First-principles data

crystal	symmetry	case	theory	result
rhombohedral B4Al3Sb4As3	R3m, #160	-	MACE-MPA-0 (machine-learned potential)	lowest zone-centre optic mode frequency (negative when imaginary) 32.83 cm^-1
tetragonal ordered AlAs0.5Sb0.5	P-4m2, #115	under biaxial strain of +2.4% in the (001) plane, other dimensions fixed	r2SCAN meta-GGA	lowest zone-centre optic mode frequency (negative when imaginary) 91.41 cm^-1
monoclinic Ca2N2S	C2/c, #15	uniaxial [010] strain of +1.6%, laterally clamped	SevenNet-l3i5 (machine-learned potential)	lowest zone-centre optic mode frequency (negative when imaginary) 109.9 cm^-1
tetragonal BaCoNiSb2	I-4m2, #119	-	DFT (PBEsol)	lowest zone-centre optic mode frequency (negative when imaginary) -42.85 cm^-1
orthorhombic ZrMo2O8	Pmn2_1, #31	under biaxial strain of +1.6% in the (001) plane, other dimensions fixed	r2SCAN meta-GGA	lowest zone-centre optic mode frequency (negative when imaginary) 41.22 cm^-1; ε∞ (isotropic average) 3.381; directionally averaged long-wavelength refractive index 1.839
trigonal HgMn3SeTe3	P3m1, #156	lattice parameters set to HgZn3SeTe3 values	DFT (PBEsol)	lowest zone-centre optic mode frequency (negative when imaginary) 15.59 cm^-1
hexagonal LiO	P-62m, #189	P = 9 GPa	DFT (PBEsol)	lowest zone-centre optic mode frequency (negative when imaginary) 150.7 cm^-1; average lattice thermal conductivity at 300 K 13.47 W/m·K; κph(300 K) perpendicular to the c axis 13.00 W/m·K; κL along the c axis at 300 K 14.43 W/m·K; isotropic average of the lattice thermal conductivity tensor at 300 K in the absence of isotopic disorder 13.56 W/m·K
delta′-NbN	-	uniaxial strain ε = +1.6% along [0001]	HSE12	lowest zone-centre optic mode frequency (negative when imaginary) 176.6 cm^-1